First-principles data

Crystal  Symmetry  System  Method  Remark  ω_max(Γ) [cm⁻¹]
In2MoO6  P-31m  -  PBEsol  without LO-TO splitting  783
MgZnO2  P3m1  -  PBE+U  without LO-TO splitting  527
HfW2MoN2  P4mm  -  SevenNet-0 (machine-learned potential)  without LO-TO splitting  673
Cu2InGaO4  P-3m1  +1.5% uniaxial strain along [0001], other dimensions held  PBEsol  without LO-TO splitting  691
B2NP  P-6m2  -  GFN1-xTB (tight binding)  doubtful: it relaxed to a cell whose proportions differ from the given one's by over 8%; without LO-TO splitting  1362
Mn5Fe3  I4/mmm  -  MEAM (force field)  without LO-TO splitting  230
OsBC  P-6m2  -  PBE  without LO-TO splitting  1189
alpha-Ta2C  P-3m1  -1.5% biaxial strain in the (0001) plane  PET-MAD-S 1.6 (machine-learned potential)  without LO-TO splitting  619